## MnMo2S4 (No. 12)
DFT-r2SCAN results
TDDFT absorption depth at 30.4 nm: 24.4 nm
TDDFT absorption depth at 58.4 nm: 8.7 nm
TD-DFT reflectivity R at λ = 30.4 nm: 0.26 %
TD-DFT reflectivity R at λ = 58.4 nm: 28.0 %

## Th2Hg3Sn3 (No. 47), spin-orbit: if heavy
Ziman's formula (on r2SCAN's electron-phonon coupling, with PBEsol's spin-orbit correction) results
d ln ρe-ph/dT at T = 300 K (r2SCAN, SOC-corrected where applicable): 0.339 % per K

## Cr4SnS8 (No. 216)
DFT-HSE06 results
computed min. direct gap: 0.90 eV

## Nb12RhSn3 (Pmmm)
DFT-r2SCAN results
E_f: -0.2 eV atom⁻¹

## AlSiSe (R-3m)
r2SCAN+D4 results
density: 3.16 g cm⁻³
formation energy ΔEcp relative to the most competing phases: -21 meV atom⁻¹

## CaGdO2 (No. 166)
DFT-r2SCAN results
density: 6.75 g cm⁻³
formation energy ΔEcp relative to the most competing phases: 111 meV atom⁻¹
atomisation energy per atom: 6.00 eV atom⁻¹
Fermi-level density of states: 0.29 per eV per atom

## La2CdN (Cmcm)
r2SCAN, from the Fermi surface results
average plasma frequency: 3.05 eV

## (001)-oriented CuIn2AsTe2 surface (No. 119)
DFT-r2SCAN results
surface energy γ: 0.3 J/m²